{"formula": "orthorhombic In2SnTeO8(010)", "sg": "Cmmm", "case": "10.5 Å film", "xc": "hybrid DFT (HSE06)", "surface energy per unit area [J/m²]": 0.54}
{"formula": "orthorhombic CaRhSn2 intermetallic", "sg": "Cmcm", "case": "(001) surface plane, 3.7 Å film", "xc": "SCAN+rVV10", "remark": "doubtful: it includes the strain energy of another functional's geometry", "surface energy per unit area [J/m²]": 1.24}
{"formula": "trigonal AuAgCuIn intermetallic", "sg": "P3m1", "case": "(11-20) surface plane, 7.5 Å film", "xc": "SevenNet-0 (machine-learned potential)", "surface energy per unit area [J/m²]": 0.46}
{"formula": "Ba3IrC3N3", "sg": "P63/m", "case": "(0001) surface, 8.6 Å film", "xc": "PET-MAD-S 1.6 (machine-learned potential)", "surface energy per unit area [J/m²]": 0.48}
{"formula": "Sr3PdSn3Bi2", "sg": "P-62m", "case": "(10-10) surface, 14.1 Å film", "xc": "WC", "remark": "doubtful: it includes the strain energy of another functional's geometry", "surface energy per unit area [J/m²]": 0.54}
{"formula": "hexagonal Ti3Co2Al3 intermetallic", "sg": "P-62m", "case": "(10-10) surface plane, 5.8 Å film", "xc": "EAM (force field)", "surface energy per unit area [J/m²]": 1.51}
{"formula": "rhombohedral indium tin bromide InSnBr3(11-20)", "sg": "R-3", "case": "7.8 Å film", "xc": "DFT (r2SCAN)", "remark": "doubtful: it includes the strain energy of another functional's geometry", "surface energy per unit area [J/m²]": 0.07}
{"formula": "cubic calcium indium fluoride CaInF6(001)", "sg": "Fm-3m", "case": "17.2 Å film", "xc": "r²SCAN+D3(BJ)", "surface energy per unit area [J/m²]": 0.33}
{"formula": "cubic HfZrRuRh intermetallic", "sg": "F-43m", "case": "(110) surface plane, 4.6 Å film", "xc": "optB88-vdW", "remark": "doubtful: it includes the strain energy of another functional's geometry", "surface energy per unit area [J/m²]": 1.86}
{"formula": "cubic neptunium nitride (NpN)", "sg": "Fm-3m", "case": "(001) surface plane, 9.6 Å film", "xc": "DFT (LDA)", "surface energy per unit area [J/m²]": 1.85}
{"formula": "tetragonal uranium bismuth telluride UBiTe(100)", "sg": "P4/nmm", "case": "10.9 Å film", "xc": "DFT (PBEsol)", "surface energy per unit area [J/m²]": 0.80}
{"formula": "Tl2MnGeCl6", "sg": "R-3", "case": "(10-10) surface, 8.3 Å film", "xc": "hybrid DFT (HSE06)", "remark": "not the ground state; doubtful: it includes the strain energy of another functional's geometry", "surface energy per unit area [J/m²]": 0.03}
{"formula": "tetragonal Mg4HfAg5 intermetallic", "sg": "P4/mmm", "case": "(110) surface plane, 9.0 Å film", "xc": "BEEF-vdW", "remark": "doubtful: it includes the strain energy of another functional's geometry", "surface energy per unit area [J/m²]": 1.01}
{"formula": "RbKAg2Te2", "sg": "P-3m1", "case": "(11-20) surface, 11.8 Å film", "xc": "HSE12s", "remark": "doubtful: it includes the strain energy of another functional's geometry", "surface energy per unit area [J/m²]": 0.32}
{"formula": "tetragonal Nb4W5 intermetallic", "sg": "I4/mmm", "case": "(100) surface plane, 9.6 Å film", "xc": "DFT (r2SCAN)", "surface energy per unit area [J/m²]": 3.77}
{"formula": "CoPS", "sg": "Pmn21", "case": "(100) surface, 13.4 Å film", "xc": "DFT (LDA)", "remark": "doubtful: it includes the strain energy of another functional's geometry", "surface energy per unit area [J/m²]": 1.90}